First-principles data

* NiFe₂ [P3̄m1]: DFT-PBEsol lattice constant a 3.961 angstrom, c-axis lattice parameter 2.416 angstrom, density 8.617 g cm⁻³, mean NN distance 2.405 angstrom, smallest first-neighbour distance of iron 2.400 angstrom, first-shell Fe bond distance (max.) 2.438 angstrom